DFT results

band alignment (HSE06, as a correction to r²SCAN+rVV10) gives the (010) surface of Li2GaAlTe2Se2 (Pc) (against: water) a HER driving force of conduction-band electrons at pH 7 from HSE06 of 0.65 eV, a HSE06 driving force for water oxidation at pH 7 of 0.97 eV and a min(HER margin, OER margin) at pH = 7 (HSE06, most stable surface) of 0.65 eV. r²SCANh predicts that Ba6Mo5O20(BO3) (P-1) has a volume of 16.9 Å³ per atom. r²SCAN predicts that Sr2PtO4 (#55) has a bulk modulus of 112 GPa. GGA-PBEsol gives CsLuAu2Sb2 (#194) a net spin moment of 0.00 μ_B/atom. r²SCAN+rVV10 predicts that LaPtCd2 (#63) has a bulk modulus of 87 GPa. r²SCAN predicts that ZrNiBi (F-43m) has a ΔEf of -0.37 eV per atom. r²SCAN+rVV10 gives a (1 0 0) slab of WMoSe2S2 (#51) a surface energy of 0.19 J/m². r²SCAN+U gives VSiO4 (#63) a G of 86 GPa and a Young's modulus of 209 GPa.